- ordered Ta₀.₇₅Nb₀.₂₅C (Pm-3m, no. 221): PBE formation energy per atom -0.64 eV per atom